First-principles data

tetragonal YIrPtSi2 (P4/nmm, #129)
functional: PBEsol
lowest optical phonon at the zone centre (negative if imaginary): 70.08 cm⁻¹

monoclinic Tl5Br4I (C2/m, #12)
functional: PET-OMat-S (machine-learned potential)
lowest optical phonon at the zone centre (negative if imaginary): 23.54 cm⁻¹

Ti3MoCo2Si3 (Amm2)
functional: SevenNet-l3i5 (machine-learned potential)
lowest optical phonon at the zone centre (negative if imaginary): 108.8 cm⁻¹

orthorhombic BiAsS3 (Pnma, #62)
functional: PET-OMat-S (machine-learned potential)
lowest optical phonon at the zone centre (negative if imaginary): 13.28 cm⁻¹